Simulation summary

clean (110)-oriented NiAl surface, surface Ni atom (bonded to 6 Al and 4 Ni, and to Br of the adsorbate; 0.1 Å below the adsorbate-free surface's top heavy atom; one of 4 alike) beside reacted Br2 (split into 2 × Br (on Al and Ni)), surface coverage 1.08 nm⁻² | RPBE ΔSCF on r²SCAN+rVV10 geometries (remark: its lab check passed, but had no case like this; other products may be lower) | binding energy of the Ni 2p3/2 photoemission line (zero at the Fermi level, calibrated using one measured line): 852.53 eV | Ni 2p3/2 BE shift from the substrate signal: -0.34 eV
bare, unpassivated NiSi(010) (space group No. 62, Pnma setting, b shortest), surface Ni atom (bonded to 4 Si, and to N of the adsorbate; 0.4 Å above the adsorbate-free surface's top heavy atom) beside reacted N2O (split into N2 (on Ni) and O (on Si)), surface coverage 0.89 nm⁻² | r²SCAN ΔSCF on r²SCAN+rVV10 geometries (remark: its lab check passed, but had no case like this; the thin slab distorts; the surface is metastable, as it has a lower form; its calibration, in a metal, may not carry over; other products may be lower) | binding energy of the Ni 2p3/2 photoemission line (zero at the Fermi level, calibrated using one measured line): 853.10 eV